DFT results

| crystal | system | functional | remark | binding energy offset of the zinc 2p3/2 photoemission peak from the substrate's own peak [eV] | Zn 2p3/2 BE shift from the substrate line (initial-state part only) [eV] |
|---|---|---|---|---|---|
| (0001)-oriented wurtzite-phase ZnO, surface-hydroxylated to 5.6 bridging OH groups/nm² | surface Zn atom (bonded to 3 O, and to N of the adsorbate; 1.4 Å below the adsorbate-free surface's top heavy atom; one of 2 alike) beside intact adsorbed N2H4, coverage 0.92 per nm² | r2SCAN ΔSCF on r2SCAN+rVV10 geometries | the slab has an unscreened polarization field; the slab's own field lowers the top's lines by roughly 0.2 eV against the substrate's; a bond of the surface opens | 0.40 | 0.32 |